Computed values

| compound | theory | remark | electronic dielectric constant | static dielectric constant |
|---|---|---|---|---|
| a-Ga0.37Zn0.29Sn0.21Al0.13Ox | r2SCAN+rVV10 | a learned potential made the glass | 3.73 | 12.4 |
| a-Al-Si-Hf-O-N (cation ratio Al:Si:Hf = 56:26:18, N/(N+O) = 0.5) | r2SCAN+rVV10 | a learned potential made the glass | 3.89 | 11.5 |
| a-Ta0.57Al0.43Ox | r2SCAN+rVV10 | a learned potential made the glass | 3.69 | 13.5 |
| a-Nb0.63Ti0.37Ox | r2SCAN+rVV10 | a learned potential made the glass | 5.02 | 28.7 |
| amorphous Zr-doped HfO2 (16 cation % Zr) | r2SCAN+rVV10 | a learned potential made the glass | 4.46 | 22.0 |
| a-Si-Al-O-N (cation ratio Si:Al = 66:34, N/(N+O) = 0.4) | r2SCAN+rVV10 | a learned potential made the glass | 3.12 | 7.62 |
| amorphous Ge25Si25Te50 | r2SCAN+rVV10 | a learned potential made the glass | 13.2 | 21.4 |
| a-Al0.36Na0.31Si0.17Zr0.16Ox | r2SCAN+rVV10 | a learned potential made the glass | 2.71 | 9.17 |
| a-In0.69Sn0.19W0.07Mg0.05Ox | r2SCAN+rVV10 | a learned potential made the glass | 4.31 | 14.9 |
| amorphous Nb58La42 oxide | r2SCAN+rVV10 | a learned potential made the glass | 4.25 | 23.7 |
| amorphous silicon-nitrogen (45 at.% Si and 55 at.% N, 2.443 g/cc) | r2SCAN+rVV10 | a learned potential made the glass | 4.14 | 7.99 |
| a-As–Se (44 at.% As and 56 at.% Se) | r2SCAN+rVV10 | a learned potential made the glass | 8.46 | 12.1 |
| amorphous Si79B13Mg8 oxynitride with 59% N | r2SCAN+rVV10 | a learned potential made the glass | 3.23 | 6.77 |
| a-Si-La-Al-O-N (cation ratio Si:La:Al = 52:35:13, N/(N+O) = 0.37) | r2SCAN+rVV10 | a learned potential made the glass | 3.74 | 13.7 |
| amorphous germanium-arsenic-antimony-tellurium (20 at.% Ge, 30 at.% As, 20 at.% Sb and 30 at.% Te) | r2SCAN+rVV10 | a learned potential made the glass | 20.5 | 36.1 |
| a-La0.61Si0.2Hf0.14Ta0.05Ox | r2SCAN+rVV10 | a learned potential made the glass | 3.88 | 20.1 |
| a-Ge–Sb–Se (34 at.% Ge, 34 at.% Sb and 32 at.% Se) | r2SCAN+rVV10 | a learned potential made the glass | 20.1 | 37.1 |
| a-Si–Te–S (46 at.% Si, 14 at.% Te and 40 at.% S) | r2SCAN+rVV10 | a learned potential made the glass | 5.68 | 7.67 |
| amorphous La2Si2O7 | r2SCAN+rVV10 | a learned potential made the glass | 3.29 | 14.3 |
| a-Al0.62Si0.38Ox | r2SCAN+rVV10 | a learned potential made the glass | 2.56 | 6.57 |
| amorphous Si73Al27 oxynitride with 43% N | r2SCAN+rVV10 | a learned potential made the glass | 3.15 | 7.11 |
| amorphous Ge13Se57S30 | r2SCAN+rVV10 | a learned potential made the glass | 5.89 | 7.21 |
| amorphous Si56Zr23B21 oxynitride with 40% N | r2SCAN+rVV10 | a learned potential made the glass | 3.50 | 8.57 |
| a-B2O3-BaO-Al2O3 (40 mol% BaO and 9 mol% Al2O3, balance B2O3) | r2SCAN+rVV10 | a learned potential made the glass | 2.60 | 7.54 |